DFT results

AgAuSn8 (C222) by mBEEF (remark: doubtful: the cell and its end members may not have kept one structure) => mixing enthalpy with respect to Ccce AuSn4 and Ccce AgSn4 0.620 meV atom⁻¹